With HSE06//r²SCAN+rVV10, we obtain for initially bare m-ZrO$_{2}$(-111) after substitution of 3.0 O/nm² by 2 Br per O removed (1.33 nm² surface cell) an E$_{vac}$(modified) − E$_{vac}$(unmodified), each relative to the potential deep in the slab of 1.26 eV.

Calculations on a rearranged form of bare monoclinic HfO2(001), after replacing 0.9 O per nm² by 2 Br each (1.05 nm² cell) with rev-vdW-DF2//r²SCAN+rVV10 yield an E$_{vac}$(modified) − E$_{vac}$(unmodified), each relative to the potential deep in the slab of 0.27 eV.

Calculations on the reconstructed clean β-Ga$_{2}$O$_{3}$(010) surface after adsorption of 0.7 HBr molecules per nm² (1.37 nm² surface cell) with rev-vdW-DF2//r²SCAN+rVV10 yield an E$_{vac}$(modified) − E$_{vac}$(unmodified), each relative to the potential deep in the slab of -0.29 eV.

With HSE06//r²SCAN+rVV10, we obtain for initially bare rutile-phase TiO$_{2}$(110) with O replaced by Cl (2 Cl per O) at an areal density of 7.8 O nm⁻² (1.15 nm² surface cell) (remark: a rebuilt layer, which a real surface needn't reach; sensitive to the slab's thickness) an E$_{vac}$(modified) − E$_{vac}$(unmodified), each relative to the potential deep in the slab of 1.38 eV.

With RPBE//r²SCAN+rVV10, we obtain for H-saturated Si(110) (one H bonded to each top Si atom) after 4.8 HCl per nm² have been adsorbed (1.25 nm² surface cell) (remark: a rebuilt layer, which a real surface needn't reach; r2SCAN+rVV10 missed its lab check on level shifts) an E$_{vac}$(modified) − E$_{vac}$(unmodified), each relative to the potential deep in the slab of 0.78 eV.

Calculations on AlN(10-10), with one OH on each top Al and one H on each top N, after replacing 4.3 OH per nm² by F (0.93 nm² surface cell) with rev-vdW-DF2//r²SCAN+rVV10 (remark: the starting surface has a lower form) yield an E$_{vac}$(modified) − E$_{vac}$(unmodified), each relative to the potential deep in the slab of 0.97 eV.

Calculations on the initially clean α-Al$_{2}$O$_{3}$(0001) surface with 7.3 O atoms per nm² each replaced by 2 Cl (1.37 nm² surface cell) with HSE06//r²SCAN+rVV10 (remark: a rebuilt layer, which a real surface needn't reach) yield an E$_{vac}$(modified) − E$_{vac}$(unmodified), each relative to the potential deep in the slab of 3.85 eV.

Calculations on F-substituted a-InGaZnO$_{4}$ (initially bare, 3.4 O nm⁻² replaced, 2 F for each) (1.16 nm² surface cell) with RPBE//r²SCAN+rVV10 (remark: a rebuilt layer, which a real surface needn't reach; one patch of a glass that a learned potential made) yield an E$_{vac}$(modified) − E$_{vac}$(unmodified), each relative to the potential deep in the slab of 0.82 eV.

With HSE06//r²SCAN+rVV10, we obtain for a rearranged form of amorphous Si3N4 with F and NH, after replacing 2.6 N per nm² by 3 F each (1.16 nm² surface cell) (remark: a rebuilt layer, which a real surface needn't reach; one patch of a glass that a learned potential made) an E$_{vac}$(modified) − E$_{vac}$(unmodified), each relative to the potential deep in the slab of 0.45 eV.

With r²SCAN+rVV10, we obtain for initially bare Si0.5Ge0.5(100), with buckled dimers (p(2×2)), after adsorbing 6.5 HCl per nm² (1.23 nm² surface cell) (remark: a rebuilt layer, which a real surface needn't reach; one random arrangement of the alloy; this method missed its lab check on level shifts) an E$_{vac}$(modified) − E$_{vac}$(unmodified), each relative to the potential deep in the slab of 0.31 eV.

With r²SCAN+rVV10, we obtain for Ge(100) slab with HF uptake of 1.6 molecules per square nanometre, built from the bare p(2×2) surface with buckled dimers (1.28 nm² surface cell) (remark: this method missed its lab check on level shifts) an E$_{vac}$(modified) − E$_{vac}$(unmodified), each relative to the potential deep in the slab of 0.53 eV.

Calculations on α-cristobalite SiO2(101) with 4.9 single silanols per nm², after replacing 0.6 OH per nm² by Cl (1.63 nm² cell) with rev-vdW-DF2//r²SCAN+rVV10 yield an E$_{vac}$(modified) − E$_{vac}$(unmodified), each relative to the potential deep in the slab of 0.07 eV.

With rev-vdW-DF2//r²SCAN+rVV10, we obtain for F-terminated bixbyite In$_{2}$O$_{3}$(111) (fluorinated, 3.4 bridging F nm⁻²) with an additional 3.4 HF nm⁻² adsorbed (1.78 nm² surface cell) (remark: a rebuilt layer, which a real surface needn't reach) an E$_{vac}$(modified) − E$_{vac}$(unmodified), each relative to the potential deep in the slab of 0.15 eV.

With RPBE//r²SCAN+rVV10, we obtain for F/InP(110) with 10.9 F atoms nm⁻² adsorbed on the originally clean surface (1.47 nm² surface cell) (remark: a rebuilt layer, which a real surface needn't reach; r2SCAN+rVV10 missed its lab check on level shifts) an E$_{vac}$(modified) − E$_{vac}$(unmodified), each relative to the potential deep in the slab of 0.78 eV.

With HSE06//r²SCAN+rVV10, we obtain for GaN(0001) (initially 0.75 ML OH + 0.25 ML H$_{2}$O filling the Ga top sites) with 1.0 F atoms per nm² in place of OH (1.05 nm² surface cell) (remark: the polar slab has an unscreened field; the starting surface has a lower form) an E$_{vac}$(modified) − E$_{vac}$(unmodified), each relative to the potential deep in the slab of 0.17 eV.

With HSE06//r²SCAN+rVV10, we obtain for reconstructed hydroxylated hexagonal La$_{2}$O$_{3}$(0001) (OH-terminated) with 7.5 OH/nm² replaced by F (1.20 nm² surface cell) an E$_{vac}$(modified) − E$_{vac}$(unmodified), each relative to the potential deep in the slab of 1.10 eV.